Simulation summary

Compound & Symmetry & Case & Method & off-centre displacement of the Mg atom at charge 0 [Å] \\
\hline
rutile TiO2 & P42/mnm & Mg on Ti's site & DD-RSH-CAM & 0.19 \\